First-principles data

At the ωB97M-V//PBE0-D3(BJ) level, the gas-phase reaction Pt(acnac)2 → Pt(acnac) + acnac (acnac: 4-methylamino-3-penten-2-onato) (remark: not checked against measurements) shows a bond dissociation enthalpy (BDE) at 298 K of 465.7 kJ mol⁻¹, a Gibbs free energy of reaction at 298 K and 1 bar of 393 kJ mol⁻¹, a Gibbs free energy of reaction at 500 K and 1 bar of 342 kJ mol⁻¹ and a Gibbs free energy of reaction at 700 K and 1 bar of 293 kJ mol⁻¹.

According to transition-state theory on rev-vdW-DF2//r2SCAN+rVV10, the reaction Cl* + H* → HCl(g) (recombinative desorption) at neighbouring atoms of two dimers in one row (Ge-Cl and Ge-H) on otherwise clean Ge(001)-2×1, strained by −3.0% in its plane (2.41 nm² cell) (remark: r2SCAN+rVV10 missed its lab check on barriers; a state with two lone dangling bonds may have a lower, spin-polarized form; the products lie above the transition state) has a log10 of the rate constant in s⁻¹ at 300 °C of 3.8, a log10 of the rate constant in s⁻¹ at 400 °C of 5.1 and a log10 of the rate constant in s⁻¹ at 500 °C of 6.1.

According to harmonic transition-state theory on rev-vdW-DF2, C$_{2}$H$_{5}$(ads) → CH$_{3}$(ads) + CH$_{2}$(ads) on Ru(0001) (remark: this method missed its lab check on barriers) has a log₁₀ of the forward rate constant k$_{f}$ (s⁻¹) at 200 °C of 4.2, a log₁₀ of the forward rate constant k$_{f}$ (s⁻¹) at 300 °C of 5.9, a log₁₀ of the forward rate constant k$_{f}$ (s⁻¹) at 400 °C of 7.0 and a base-10 logarithm of the per-site reverse rate constant in s⁻¹ at 300 °C and unit coverages of 1.5.

At the HISS + transition-state theory with a kT/h prefactor level, an O₂Si≡Si• centre near the SiO$_{2}$/Si(110) interface (1.4 Å into the amorphous SiO2 from interface 1, total charge 0, reaction: Si-H + H2O → Si-OH + H2) (remark: one path at one site in one model; not checked against measurements) shows a log10 of the ZPE-corrected forward rate constant in s⁻¹ at 125 °C of -8.9 and a log10 of the ZPE-corrected forward rate constant in s⁻¹ at 400 °C of 0.2.

At the HSE06 on r2SCAN geometries level, an O atom (bonded to 1 Ga and 2 Zn; 3.55 Å from the defect) at an O vacancy holding one H (charge -1; as H on metal; the missing O was bonded to 1 In and 2 Zn; nearest metals Zn at 1.6 Å, Zn at 1.9 Å, In at 2.0 Å, Zn at 3.0 Å and Zn at 3.1 Å) in amorphous In-Ga-Zn oxide (In:Ga:Zn = 1:1:2) (remark: such values missed their lab check; a learned potential made the glass; it may ionize in a larger cell; metals trap two of the electrons, and in HSE06 such forms are almost never as stable as charge +1; the sign means little, as η is near 1) shows a ¹⁷O C_Q of -4.34 MHz.

At the optB88-vdW//rev-vdW-DF2 level, the surface reaction CHCCHCHCC_ads → CCCHCHCC_ads + H_ads on single-crystal Mo(111) (remark: the same calculation in rev-vdW-DF2 missed its lab check) shows a reaction barrier measured from the adsorbed reactant of 0.58 eV.

According to RPBE on r2SCAN geometries, a Ni$_\text{Ta}$ center in Ta$_{2}$C (P$\bar{3}$m1, trigonal) (chemical potentials bounded by the elemental phases or spontaneous vacancy formation, competing compounds not considered) (remark: not checked against measurements) has an E$_{sol}$(Ni), Ta-rich, μ_Ni = E$_{bulk}$(Ni) of 2.68 eV and an E$_{sol}$(Ni), C-rich, μ_Ni = E$_{bulk}$(Ni) of 1.69 eV.

At the LAK on r2SCAN geometries level, a Zn atom (bonded to 4 O; 3.83 Å from the defect) at an O vacancy (charge 0; the missing O was bonded to 2 Ga and 2 Zn; nearest metals Ga at 1.4 Å, Ga at 1.6 Å, Zn at 2.3 Å, Zn at 2.8 Å and Zn at 2.9 Å) in gallium zinc oxide (amorphous, 1 Ga per 1 Zn) (remark: such values missed their lab check; a learned potential made the glass) shows a zinc-67 quadrupolar coupling C_Q of -17.5 MHz.

At the r2SCAN+rVV10 level, a freestanding GaN thin film with (10$\bar{1}$0) orientation and 6 cation layers derived from the wurtzite structure (P63mc) (under +2% biaxial strain, clean surfaces) (remark: not checked against measurements; the k-mesh can miss a band edge) shows an average ionization potential of the two surfaces of 5.91 eV, an E$_{vac}$ − E$_{CBM}$ averaged over both faces of 3.88 eV and a calculated electronic band gap (counting any surface states) of 2.03 eV.

At the r2SCAN-D4//ωB97X-D3(BJ) level, the reaction WOI$_{2}$(g) + e⁻ → WI$_{2}$⁻(g) + O(g) (remark: not checked against measurements) shows a thermochemical threshold at 0 K of 5.49 eV.

At the ωB97M-V//ωB97X-D3(BJ) level, the gas-phase reaction Si(CH3)3(NHSi(CH3)3) + Si(OH)(OSiH3)3 → Si(CH3)3(OSi(OSiH3)3) + Si(CH3)3(NH2) (second reactant: a molecular model of a lone silanol; surface modeled: silica) (remark: not checked against measurements) shows an activation enthalpy ΔH‡ at 298 K for the singlet pathway from isolated reactants of 49.1 kJ mol⁻¹.

At the hybrid DFT (HSE06) level, Ti migration by the vacancy mechanism in monoclinic HfO2 (P21/c) (path: the lowest for long-range travel along one line, on Hf's site, paired with a vacancy of Hf, charge -4) (remark: a rival form or path lies close; not checked against measurements) shows a lowest principal value of the elastic dipole difference, saddle point minus orientation-averaged ground state (positive = expansive) of -3.1 eV, an intermediate principal value of the saddle-point elastic dipole tensor relative to the orientation-averaged ground state (positive = expansive) of 7.9 eV and a maximum eigenvalue of the elastic dipole difference P$_{saddle}$ − ⟨P$_{gs}$⟩, with ⟨ ⟩ the average over orientations (positive = expansive) of 12.4 eV.